Computed values

When a neutral Co vacancy in cobalt disilicide (CoSi2) (space group Cmce) (Co-rich) is calculated with r²SCAN, the formation energy is 2.13 eV.

When a neutral Ga vacancy in monoclinic GaAlO3 (space group C2/m) (Ga-rich) is calculated with r²SCAN, the formation energy is 9.68 eV.

When a neutral Ba vacancy in BaB2Se6 (space group Cmce) (Ba-rich) is calculated with r²SCAN, the formation energy is 6.85 eV.

When a neutral O vacancy in strontium fluorapatite (Sr5(PO4)3F) (site 6h at 0.54 0.12 0.25, O-rich) is calculated with r²SCAN, the formation energy is 5.20 eV.

We ran r²SCAN on a neutral O vacancy in indium oxyfluoride (InOF) (space group Fddd) (O-rich) and found that its formation energy is 4.46 eV.

We ran r²SCAN on a neutral S vacancy in Mg5Se4S (space group Immm) (S-rich) and found that its formation energy is 4.79 eV.

When a neutral Zn vacancy in YZn3P3 (space group P63/mmc) (site 4f at 1/3 2/3 0.63, Zn-rich) is calculated with r²SCAN, the formation energy is 1.17 eV.

We ran r2SCAN+rVV10 on a neutral Sn vacancy in 4H-tin disulfide (Sn-rich) and found that its formation energy is 3.94 eV.

We ran r²SCAN on a neutral Al vacancy in Cu7Al (space group Fm-3m) (Al-rich) and found that its formation energy is 1.98 eV.

We ran r²SCAN on a neutral Ni vacancy in La3Ni (space group Pnma) (Ni-rich) and found that its formation energy is 0.91 eV.

When a neutral Zr vacancy in β-zirconium nitride chloride (Zr-rich) is calculated with r2SCAN+rVV10, the formation energy is 10.76 eV.

We ran r2SCAN+rVV10 on a neutral Si vacancy in La4SiAs2Se (space group P2/m) (Si-rich) and found that its formation energy is 1.41 eV.

When a neutral S vacancy in La3CuSnS7 (space group P63) (site 6c at 0.09 0.57 0.26, S-rich) is calculated with r²SCAN, the formation energy is 1.65 eV.

When a neutral Te vacancy in MgCd3Te4 (space group P-43m) (Te-rich) is calculated with r2SCAN+rVV10, the formation energy is 3.04 eV.

We ran r²SCAN on a neutral S vacancy in Sc2InS (space group R-3m) (S-rich) and found that its formation energy is 5.01 eV.

We ran r²SCAN on a neutral Se vacancy in barium diselenite (BaSe2O5) (space group P21/c) (site 4e at 0.19 0.61 0.74, Se-rich) and found that its formation energy is 3.46 eV.

We ran r²SCAN on a neutral P vacancy in Sr3(BO3)P (space group P63/mmc) (P-rich) and found that its formation energy is 4.74 eV.

We ran r²SCAN on a neutral S vacancy in NiTi3S6 (space group R-3) (S-rich) and found that its formation energy is 2.63 eV.

When a neutral O vacancy in Sn5O6 (space group P21/c) (site 4e at 0.46 0.19 0.13, O-rich) is calculated with r2SCAN+rVV10, the formation energy is 4.05 eV.

We ran r²SCAN on a neutral Zn vacancy in spinel ZnCr2Se4 (Zn-rich) and found that its formation energy is 2.44 eV.

When a neutral P vacancy in PrZn3P3 (space group P63/mmc) (site 2d at 1/3 2/3 0.75, P-rich) is calculated with r²SCAN, the formation energy is 2.44 eV.

We ran r²SCAN on a neutral Sc vacancy in antiperovskite Sc3InC (space group Pm-3m) (Sc-rich) and found that its formation energy is 4.52 eV.

When a neutral Ru vacancy in ruthenium dioxide (RuO2) (space group P42/mnm) (Ru-rich) is calculated with r²SCAN, the formation energy is 3.70 eV.

When a neutral Mo vacancy in beta-MoGe2 (space group I4/mmm) (Mo-rich) is calculated with r²SCAN, the formation energy is 2.25 eV.